- gas-phase reaction ZrCp2Cl2 → ZrCp2Cl + Cl: PBE0-D3(BJ) (remark: not checked against measurements) BDE at 298 K 420.7 kJ mol⁻¹, reaction entropy change at 298 K, 1 bar 145 J/(mol K)
- adsorbed CHCCCH on the Si-terminated (011) facet of IrSi (axes chosen so that b < a < c): optB88-vdW//rev-vdW-DF2 (remark: the same calculation in rev-vdW-DF2 missed its lab check on binding energies) adsorption free energy in the harmonic approximation at 200 °C and 10 Pa -1.39 eV, adsorption free energy in the harmonic approximation at 300 °C and 10 Pa -1.10 eV, adsorption free energy in the harmonic approximation at 400 °C and 10 Pa -0.81 eV
- cubic cobalt [Fm-3m, cubic], suspended (110)-oriented film, 0.73 nm in thickness,, thickness 6 ML, temperature 300 K, current direction [1-10]: r2SCAN on rescaled PBEsol geometries (remark: not checked against measurements) width-normalised ballistic conductance for a chemical potential shift of -0.2 eV 13.0 G₀/nm, width-normalised ballistic conductance for a chemical potential shift of -0.1 eV 12.4 G₀/nm, width-normalised ballistic conductance for a chemical potential shift of +0.1 eV 12.7 G₀/nm, width-normalised ballistic conductance for a chemical potential shift of +0.2 eV 12.7 G₀/nm
- Al(C<sub>2</sub>H<sub>5</sub>)(acac)* decomposition to Al(C<sub>2</sub>H<sub>5</sub>)* and acac* over Al/Sc-terminated Al<sub>3</sub>Sc(111), acac: acetylacetonate: harmonic transition-state theory on RPBE//rev-vdW-DF2 (remark: the saddle has no imaginary mode on a rigid slab) log10 k<sub>fwd</sub> (s⁻¹) at 200 °C 7.3, log10 k<sub>fwd</sub> (s⁻¹) at 300 °C 8.4, log10 k<sub>fwd</sub> (s⁻¹) at 400 °C 9.1, log₁₀(k_−1/s⁻¹), reverse step, per site with θ = 1 for each reacting adsorbate, T = 300 °C 4.3
- bare Ru(0001) slab, surface Ru atom (bonded to H and 9 Ru, and to C of the adsorbate; level with the adsorbate-free surface's top heavy atom; one of 4 alike) beside intact adsorbed Mo(C6H6)2, adsorbate coverage of 0.99 per nm²: RPBE ΔSCF on r2SCAN+rVV10 geometries (remark: its lab check passed, but had no case like this; partly dissociated, with a bond stretched by over 18%; at best metastable, as a reacted form is lower) Ru 3d5/2 binding energy (referenced to the Fermi level, calibrated to one measured line) 279.67 eV, Ru 3d5/2 core-level shift with respect to the substrate line -0.33 eV
- cubic zinc-blende Ga<sub>0.75</sub>Sc<sub>0.25</sub>N with 12.5% of the cations substituted by La, stress-free, Ga<sub>30</sub>Sc<sub>12</sub>La<sub>6</sub>N<sub>48</sub> SQS supercell, one configuration: r2SCAN meta-GGA (remark: not checked against measurements) unit-cell edge length a 4.720 Å
- gaseous 1,3-cyclohexadiene (chd), C atom (bonded to H and 2 C; C-C 1.34 to 1.50 Å; one of 2 alike), isolated gas-phase molecule: r2SCAN on r2SCAN+rVV10 geometries C Bader charge (ground state) -0.26 e, C Bader charge (core-hole state, incl. hole charge) -1.20 e
- first transition state for Hf-O bond cleavage by HF with H<sub>3</sub>O⁺ in the HfO<sub>2</sub> cluster model Hf(OH)<sub>3</sub>-OHf(OH)<sub>3</sub> in water, 3 further explicit waters, etchant at 1 mol/L, its parts already together, a path on which the metal first binds the new group; at this point: Hf-F forms: ωB97M-V/SMD//B3LYP-D4 Hf–O(leaving group) Wiberg bond index 0.52, central Hf atomic charge (IAO) 1.80 e, leaving O atom charge (IAO) -0.80 e, Wiberg bond index of the forming Hf–F bond 0.11
- orthorhombic rhodium silicide [Pnma, orthorhombic], freestanding NW (wire axis ∥ [001], D = 0.62 nm), 14 atoms per unit cell, composition Rh<sub>7</sub>Si<sub>7</sub>: PBEsol on rescaled r2SCAN geometries (remark: not checked against measurements) energy per atom relative to the bulk crystal at 0 K 1.298 eV per atom, excess energy normalized by the nominal surface area at 0 K 2.37 J/m²
- amorphous gallium zinc oxide (2:1 Ga:Zn) with one O replaced by F, at the oxygen site bound to gallium at 1.85 and 1.92 Å and to zinc at 2.20 and 2.24 Å prior to defect formation: HISS (remark: a learned potential made the glass; not checked against measurements; one site in one model; may include the glass's own relaxation; includes a lasting rearrangement of the glass) charge-state transition level (-/+) under the CBM -0.51 eV
- Ta(NH<sub>2</sub>)I<sub>2</sub>* → TaI<sub>2</sub>* + NH<sub>2</sub>* on TaN(10-11) (ε phase, N-term.): RPBE//rev-vdW-DF2 transition-state energy relative to the adsorbed reactant 0.76 eV
- tetragonal zirconium silicate [I4<sub>1</sub>/amd, tetragonal], N atom occupying an O lattice site, charge 0, spin 1/2, about Cs symmetry, nucleus: Zr with 7 O at 2.12 to 2.30 Å and 1 N at 2.19 Å, 2.19 Å from the atom with the most spin: HSE06 hybrid DFT C<sub>Q</sub>(⁹¹Zr) -27.9 MHz, electric field gradient asymmetry parameter 0.81, net unpaired spin inside the atomic Voronoi polyhedron -0.003 electrons, s-orbital spin population in the atom's PAW sphere -0.003 electrons, integrated p spin density inside the atomic PAW sphere -0.001 electrons, d-projected spin magnetization within the atom's PAW sphere -0.005 electrons